First-principles data

Task: estimate the HSE result for interstitial O near the interface of SiO2 with the polar 4H-SiC faces, (0001) and (000-1) (0.3 Å deep on the 4H-SiC side of interface 1, Si-face 4H-SiC(0001)/SiO2, 1 C + 1 Si bonds at q = 0, 2 Si bonds at q = -2) (remark: one site in one model; a metastable level; its rebonding leaves an atom further out short of a bond; the defect moves or rebonds away from this site; its depth differs with its charge; this method missed its lab check).
Answer: ε(-1/-2) − E_VBM, 4H-SiC 1.41 eV, energy of the 4H-SiC CBM above the -1/-2 transition level 1.73 eV, (-1/-2) charge transition level above the VBM of amorphous SiO2 3.59 eV and trap depth below the conduction band of amorphous SiO2, -1/-2 transition 3.88 eV

Q: What does TASK give for interstitial O near the interface of Al2O3 on 4H-SiC(0001) (0.4 Å into the amorphous Al2O3 from interface 2, the C face, (000-1), of 4H-SiC against Al2O3, bonded to 1 C + 2 Si at charge +2, bonded to 1 Al + 1 C at charge -2) (remark: one site in one model; one charge is only metastable; its depth differs with its charge; the same calculation in HSE06 missed its lab check)?
A: The ε(+2/0) − E_VBM, 4H-SiC is -0.12 eV.